Computed values

Formula & Symmetry & Case & Functional & Energy of substitution [eV] \\
\hline
trigonal ordered Cd0.875Zn0.125Se0.625Te0.375 & P3m1, #156 & P dopant on a Se site (site 3 of 5), on 1 of 15 sublattice sites & r²SCAN+rVV10 & 2.0 \\
hexagonal dinickel germanide & P6_3/mmc, #194 & Zn dopant on a Ge site, on 1 of 12 sublattice sites & MACE-MPA-0 (machine-learned potential) & 0.3 \\
monoclinic ordered Ta0.25Nb0.75As0.25P0.75 & Cm, #8 & Ge dopant on a P site (site 5 of 6), on 1 of 12 sublattice sites & r2SCAN meta-GGA & 1.9 \\
tetragonal Hf4Pd & I4/mmm, #139 & Nb dopant on a Hf site (13-fold site), on 1 of 20 sublattice sites & DFT (PBEsol) & 0.6 \\